Computed values

r2SCAN+rVV10 run on clean Si(001)-2×1, strained by −1.5% in its plane, reaction As (adatom) + Si (top layer) → As (top layer) + Si (adatom) (incorporation of an adatom), 2.29 nm² cell finished: average As adatom–substrate bond length = 2.39 Å, d_avg(As–host) for the bonds of top-layer As = 2.41 Å
r2SCAN+rVV10 run on adsorbate-free P-terminated Si(001) surface with 2×1 periodicity, neutral As atom on Si's site, cell cross-section 2.36 nm² parallel to the surface finished: mean length of the As atom's bonds to the host (in the ninth atomic layer) = 2.43 Å